First-principles data

Compound  Symmetry  Case  Functional  Remark  Result
HfNb₃N₄  Pm3̄m, No. 221  -  PBE  -  density of states within about 0.2 eV of the Fermi energy 0.458 states/eV per atom
Ga₄NAs₃  Cmmm, No. 65  -  revTPSS  -  density of states within about 0.2 eV of the Fermi energy 0.443 states/eV per atom
VSn₂S₆  P3̄m1, No. 164  under 3 GPa pressure  LDA (VWN)  -  density of states within about 0.2 eV of the Fermi energy 0.298 states/eV per atom; spin polarisation near the Fermi level 74.97 %; largest atomic spin magnetic moment 1.081 Bohr magnetons
Hf2ZrTaSe8  -  sheet, +1% uniaxial strain in its plane, at right angles to a shortest lattice vector  PBEsol  -  density of states within about 0.2 eV of the Fermi energy 0.315 states/eV per atom; strain energy E_s 0.860 meV/atom; uniaxial stress (tension positive) 0.696 N/m
TaWCo₆  P6̄m2, No. 187  ferromagnetic (0001) sheets with alternating magnetization  PBEsol  -  density of states within about 0.2 eV of the Fermi energy 0.967 states/eV per atom; largest atomic spin magnetic moment 0.000 Bohr magnetons; E − E(FM start) 0.00 meV per Co atom
fcc titanium  -  -  PBEsol  -  density of states within about 0.2 eV of the Fermi energy 1.648 states/eV per atom; Fermi-surface average of v_F 3.553 10⁵ m/s
indium(II) sulfide  Fm3̄m, No. 225  -  PBE+D3(BJ)  -  density of states within about 0.2 eV of the Fermi energy 0.493 states/eV per atom; Fermi-surface average of v_F 7.711 10⁵ m/s
WReSSe₃  P3m1, No. 156  -  r2SCAN  -  density of states within about 0.2 eV of the Fermi energy 0.463 states/eV per atom
TiTaC  R3m, No. 160  -  WC  -  density of states within about 0.2 eV of the Fermi energy 0.673 states/eV per atom; Fermi-surface average of v_F 3.593 10⁵ m/s
Mo2Co  Fm-3m  at 8 GPa  AM05  -  density of states within about 0.2 eV of the Fermi energy 1.219 states/eV per atom
Mg₂Sn₂As₃  R3m, No. 160  -2% (101̄0) biaxial strain  PBE  -  density of states within about 0.2 eV of the Fermi energy 0.317 states/eV per atom; strain energy E_s 4.739 meV/atom; average in-plane normal stress (+ tensile, − compressive) -1.673 GPa
Ge2InSbTe5  P3m1  +3% uniaxial strain along [1-100], other dimensions held  rev-vdW-DF2  doubtful  density of states within about 0.2 eV of the Fermi energy 0.240 states/eV per atom